r2SCAN gives lead silicide (Pb3Si11) (#119) an E_form of 0.25 eV/atom.
PBEsol gives strontium bismuth oxide (SrBi2O6) (#162) an E_form of -1.38 eV/atom.
TPSS gives RuCu3 (Cmmm) an E_form of 0.17 eV/atom.
HSE06 predicts that indium aluminum antimonide (In3Al4Sb7) (#160) (remark: doubtful: it includes the strain energy of another functional's geometry) has an E_form of -0.24 eV/atom.
r2SCAN+rVV10 gives tin zinc oxide (SnZnO2) (#186) an E_form of -1.27 eV/atom.
BEEF-vdW predicts that ZrTa2Rh9 intermetallic (#164) has an E_form of -0.63 eV/atom.
revTPSS predicts that Ga3AlN2P2 (Cmm2) (remark: doubtful: it includes the strain energy of another functional's geometry) has an E_form of -0.34 eV/atom.
r2SCAN+SOC gives Pb4HgTeSe4 (I4/m) (remark: doubtful: it includes the strain energy of another functional's geometry) an E_form of -0.43 eV/atom.
HSE06 predicts that Ca2AuMg (P4/mmm) has an E_form of -0.34 eV/atom.
r2SCAN+rVV10 gives lithium calcium selenide (Li2CaSe2) (#164) an E_form of -1.80 eV/atom.
LDA gives S1 Se2 Te1 Zr2 (#156) an E_form of -1.33 eV/atom.
PBEsol gives Cl1 I5 Sn1 Zr1 (#1) an E_form of -1.05 eV/atom.